{"compound": "amorphous SiO2 with 4.1 OH per 100 Å² of surface", "system": "reaction O-H* + HfCp2Cl2 → O-Hf(C5H5)Cl2* + CpH (HfCp2Cl2 = dichlorobis(cyclopentadienyl)hafnium) at a full inhibitor layer of bis(dimethylamino)dimethylsilane (bound by SiMe2(NMe2)2 + H* → SiC4H12N* + C2H7N; 2.1 per nm²), simulation cell cross-section 1.45 nm²", "method": "r2SCAN+rVV10", "remark": "one patch of a glass that a learned potential made; the slab has a lower form", "transition-state H–C distance (reacting atoms) [Å]": 1.34, "transition-state Hf–O distance (reacting atoms) [Å]": 2.33, "transition-state O–H distance (reacting atoms) [Å]": 1.31, "reacting hafnium–carbon distance at the transition state, shortest of 5 [Å]": 2.51, "rTS(Hf–C), longest of 5 reacting contacts [Å]": 3.49}